Simulation summary

crystal & space group & case & functional & remark & result \\
\hline
V_Si near the Al2O3/4H-SiC(0001) interface & - & Si-face (0001) 4H-SiC/Al2O3 interface 1, 0.8 Å into the 4H-SiC, 3C+1O coordination & HSE & one site in one model; a metastable level; the defect moves or rebonds away from this site; not converged with the cell's size; this method missed its lab check & vertical -3-to--4 level measured from the valence band maximum of 4H-SiC 1.91 eV; relaxation energy after the vertical transition from charge -3 to -4 0.54 eV; vertical -4-to--3 level measured from the valence band maximum of 4H-SiC 0.96 eV; relaxation energy after the vertical transition from charge -4 to -3 0.41 eV; ΔQ = (Σ mi ΔR_i²)^½ between charge states -3 and -4 1.4 amu^½ Å \\
bulk CuCl & F-43m & etch reaction CuCl(s) + NMe3(g) → CuCl(NMe3)(g) & RPBE//r²SCAN+rVV10 & only r2SCAN+rVV10 has a lab check's verdict & energy of the overall reaction per atom removed -0.21 eV \\
the sublimation Hf2(acac)2(OiPr)6(s) → Hf2(acac)2(OiPr)6(g) & - & molecular crystal, space group P-1, 1 formula unit per primitive cell, hypothetical packing copied from the Zr analogue & r²SCAN-D4//rev-vdW-DF2 & the same calculation in rev-vdW-DF2 missed its lab check on differences between like compounds & electronic sublimation energy (no vibrational corrections) 144.1 kJ/mol; enthalpy of sublimation at 298 K 141.8 kJ/mol; D4 contribution to ΔE_sub (static) 106.4 kJ/mol \\
theta-Al2O3 & - & Ni interstitial defect, in the lowest-lying minimum on its diffusion path & GGA-PBEsol & not checked against measurements & minimum principal component of the elastic dipole tensor for q = 0 (positive = expansive) 9.0 eV; intermediate eigenvalue of the elastic dipole tensor in charge state 0 (positive for lattice expansion) 15.8 eV; elastic dipole tensor, max. principal value (q = 0, > 0 for expansion) 18.0 eV \\
the aqueous cleavage of the Si-Si bond of SiH3-SiH3 (a cluster model of silicon) by OH⁻ & - & 1 further explicit water, etchant at 1 mol/L, associative path & LC-ωPBE-D3(BJ)/SMD//B3LYP-D4 & this method missed its lab check; the change with temperature is unreliable; with so few waters the barrier may be far off & log10 of the Eyring rate constant per bond (s⁻¹) at 80 °C and 1 M etchant 5.8 \\
zincblende GaP & - & native Ga interstitial, μ_tot(q = +3) = 0 μB, μ_tot(q = +2) = 1 μB & HISS & such values missed their lab check & relaxation energy in charge state +3, from the equilibrium geometry of charge state +2 0.16 eV; SHR in charge state +3, from the geometry of charge state +2 5.0; accepting-mode phonon energy ħΩ for charge state +3, along the +3/+2 configuration coordinate 30 meV; relaxation energy in charge state +2, from the equilibrium geometry of charge state +3 0.16 eV; SHR in charge state +2, from the geometry of charge state +3 4.7; accepting-mode phonon energy ħΩ for charge state +2, along the +3/+2 configuration coordinate 31 meV \\
Cl out-diffusion at the Ni/Si-terminated NiSi(111) surface & - & axes b < a < c, 1.3 Cl atoms/nm², from its most stable site 2.15 to 4.3 Å deep to that on the surface & r²SCAN+rVV10 + harmonic transition-state theory on rescaled rev-vdW-DF2 geometries and vibrations & not checked against measurements; a whole plane shifted sideways, so it may depend on the slab's size; metastable, as a structure with a displaced host atom lies over 1 eV lower; rough, as the saddle is mainly a motion of other atoms; the saddle leads to a state with a displaced host atom; almost no barrier, so only a formal rate & log10 k (k in s⁻¹) at 200 °C 12.4; log10 k (k in s⁻¹) at 300 °C 12.4; log10 k (k in s⁻¹) at 400 °C 12.4 \\
nitrided SiO2/Si(001) & - & O atom (bonded to 2 Si at 1.63 to 1.65 Å with an angle of 168°; 2.9 Å from the defect's centre; 1.3 Å into the amorphous SiO2 from the interface) at a regular Si-Si bond with added N (charge 0; spin moment 1 μB; 1.2 Å into the Si from the interface) in a stack & HSE06 ΔSCF & atoms' shifts narrowly missed their lab check; one small model of the interface; the mean of any spin-split line & defect-induced shift in the O 1s binding energy of the same atom -0.17 eV \\
alpha-cristobalite SiO2 (101) surface carrying 4.9 × 10¹⁴ single silanols/cm² & - & band of the O-H stretch of OH bonded to Hf and Si (one mode per cell) at the reacting site after the step O-HfCl2(OH)* + H2O → O-HfCl(OH)2* + HCl (earlier: HfCl4 binds at O-H and loses Cl as HCl, then H2O replaces the grafted group's Cl with OH, releasing HCl), 1.6 nm² surface cell & GGA-PBEsol & not checked against measurements; the product may have lower forms & IIR per cell (E ⊥ surface) 11 km/mol \\
V_P near the Al2O3/InP(001) interface with In termination & - & site 2.0 Å inside InP from interface 1, where the upper (001) face of InP, terminated by cations, meets Al2O3, with 4 In nearest neighbours & HSE & one site in one model; this method missed its lab check & isotropic In-115 hyperfine coupling constant of the atom with the largest spin density, charge state +2 2892.1 MHz \\
amorphous In-Ga oxide (In:Ga = 1:1) & - & Ga atom (with a share of the trapped electrons; neighbours O at 1.86, 1.87 and 1.91 Å; nearest metal In at 2.60 Å; 4.75 Å from the defect) at interstitial H (charge -1; as a hydroxyl; nearest metals In at 2.4 Å, Ga at 2.6 Å, In at 2.8 Å, Ga at 3.1 Å and Ga at 3.3 Å) & r²SCAN ΔSCF & not checked against measurements; a learned potential made the glass; metals trap two of the electrons, and in HSE06 such forms are almost never as stable as charge +1; without the cell's charged background, about 0.2 eV higher per unit of positive charge & Ga 2p XPS binding energy shift vs. the mean over Ga atoms in the defect-free film -0.38 eV \\
BN & F-43m & vanadium (V, which isn't a vacancy) on B's site, charge -1, spin 3/2, about C3v symmetry, nucleus: B with 4 N at 1.51 to 1.59 Å, 2.6 Å from the atom with the most spin, mean of 6 alike & r²SCAN on HSE06 geometries & in a test radical the isotropic part was over 25% off the all-electron value & isotropic hyperfine parameter a for ¹¹B 5.91 MHz; ¹¹B anisotropic hyperfine constant b (A∥ = a + 2b) 0.96 MHz \\
the reaction CCHCH2CHCCH2CH2CO* → CCHCH2CHCCHCH2CO* + H* on Pt(111) & - & - & harmonic transition-state theory on RPBE//rev-vdW-DF2 & - & log10(kf/s⁻¹) at 200 °C 2.6; log10(kf/s⁻¹) at 300 °C 4.5; log10(kf/s⁻¹) at 400 °C 5.8; log10 of the reverse reaction rate per site in s⁻¹ at unit coverages and 300 °C 4.4 \\
decomposition of CH2N* to HCN* and H* on the Sc/Si-terminated (010) surface of ScSi indexed with c < a < b & - & - & harmonic transition-state theory on r²SCAN+rVV10//rev-vdW-DF2 & the same calculation in rev-vdW-DF2 missed its lab check on barriers & log10(kf/s⁻¹) at 200 °C 5.0; log10(kf/s⁻¹) at 300 °C 6.4; log10(kf/s⁻¹) at 400 °C 7.3; log10 of the reverse reaction rate per site in s⁻¹ at unit coverages and 300 °C 7.1 \\
hexagonal La2O3 & P-3m1 & complex of a N-for-O substitution and a Si-for-La substitution, charge +3, at a 4-fold site of O, C1 symmetry, local vibrational mode: the 3rd highest of 5, mainly a stretch of O-Si & r²SCAN & - & fraction of the mode's kinetic energy on one O atom 1.65 Å from the defect Si atom 0.62; proportion of the vibrational mode's kinetic energy localised on the silicon of the defect 0.36; angle between the c axis and the displacement of the defect Si atom 22 deg \\
intermediate of the gas-phase ligand exchange Rh(EtCp)(CO)2 + Al(CH3)3 → Rh(CH3)(CO)2 + Al(EtCp)(CH3)2 & - & S = 0, new bonds formed and old bonds not yet broken & ωB97X-D3(BJ) & - & aluminum–carbon distance for the bond that the reaction forms 2.13 Å; MBO of the Al–C bond that forms in the reaction 0.79 \\